Simulation summary

Formula, Space group, System, Functional, Remark, Result
trigonal Mg2 O3 Zn1, "P3̄m1, trigonal", "Cl substituting for O (next to 3 Mg and 3 Zn), 1-in-12 replacement", DFT-PBE, doubtful, net spin magnetic moment per cell 0.091 Bohr magnetons; maximum atom-resolved spin moment 0.011 Bohr magnetons
Ni, -, "Au at a substitutional site, 1-in-27 replacement", DFT (r2SCAN), doubtful, net spin magnetic moment per cell 17.95 Bohr magnetons
cubic Co2 S4 Zn1, "Fd3̄m, cubic", "neutral S-on-Co antisite defect, 28-atom supercell", DFT (r2SCAN), -, net spin magnetic moment per cell 1 Bohr magnetons; maximum atom-resolved spin moment 0.335 Bohr magnetons
vacancy-ordered double perovskite Rb₂TeBr₆, "Fm3̄m, cubic", "neutral Br self-interstitial, 36-atom supercell", PBE+D3(BJ), -, net spin magnetic moment per cell 1 Bohr magnetons; maximum atom-resolved spin moment 0.447 Bohr magnetons